Computed values

compound & system & theory & remark & result \\
\hline
the gas-phase ligand exchange Ti(N(CH3)2)3Cp + AlH3 → TiH(N(CH3)2)3 + AlH2Cp & - & r2SCAN-D4//ωB97X-D3(BJ) & not checked against measurements & H(TS) − ΣH(isolated starting reactants) at 298 K for step 1 of 2 on the singlet path -4.1 kJ mol⁻¹ \\
gas-phase ligand transfer Ir(acac)(CO)₂ + TiCl₄ -> IrCl(CO)₂ + Ti(acac)Cl₃ & acac: acetylacetonate & r2SCAN-D4//ωB97X-D3(BJ) & not checked against measurements & H(TS) − ΣH(isolated starting reactants) at 298 K for step 1 of 2 on the singlet path 23.5 kJ mol⁻¹ \\
bimolecular oxidative-addition reaction between Ru(CH₂CHCH₂)₂(g) and CH₄(g) producing RuH(CH₂CHCH₂)₂(CH₃)(g) & - & PBE0-D3(BJ)//ωB97X-D3(BJ) & the same calculation in ωB97M-V missed its lab check on activation energies & H(TS) − ΣH(isolated starting reactants) at 298 K for step 2 of 2 on the singlet path 20.1 kJ mol⁻¹ \\
Pt(acac)2 + BCl₃ → Pt(acac)Cl + BCl₂OC(CH₃)(CHC(CH₃)(O)) (gas phase) & acac: acetylacetonate & ωB97M-V//ωB97X-D3(BJ) & not checked against measurements & H(TS) − ΣH(isolated starting reactants) at 298 K for step 2 of 2 on the singlet path -13.9 kJ mol⁻¹ \\
reaction of Ta(N(CH₃)₂)5 with SiH₂Cl₂ in the gas phase to give TaH(N(CH₃)₂)4 and SiHCl₂N(CH₃)₂ & - & PW6B95-D3(BJ)//ωB97X-D3(BJ) & not checked against measurements & H(TS) − ΣH(isolated starting reactants) at 298 K for step 2 of 2 on the singlet path -6.9 kJ mol⁻¹ \\
gas-phase protolysis MoCp2Cl2 + HI → MoCpCl2I + CpH & - & PW6B95-D3(BJ)//ωB97X-D3(BJ) & the same calculation in ωB97M-V missed its lab check on activation energies & enthalpy change from the isolated reactants to the transition state of step 1 of 2 on the S = 1 surface at 298 K 129.9 kJ mol⁻¹ \\
ReF₆ + BH₃ → ReHF₅ + BH₂F (gas-phase ligand exchange) & - & ωB97M-V//ωB97X-D3(BJ) & not checked against measurements; strong spin-orbit coupling is left out & transition-state enthalpy at 298 K relative to the separated reactants, doublet path, step 1 of 2 29.6 kJ mol⁻¹ \\
gas-phase reaction Hf(CH3O)(MeCp)2(CH3) + HOSiH2OSiH2OH → Hf(OSiH2OSiH2OH)(CH3O)(MeCp)(CH3) + MeCpH & path: direct proton transfer from the second OH; second reactant: a molecular model of a pair of neighbouring silanols; surface modeled: silica; MeCpH: 1-methylcyclopentadiene & ωB97M-V//ωB97X-D3(BJ) & not checked against measurements; part of the path wasn't followed, so the barrier may be higher & H(TS) − ΣH(isolated starting reactants) at 298 K for step 2 of 2 on the singlet path 13.7 kJ mol⁻¹ \\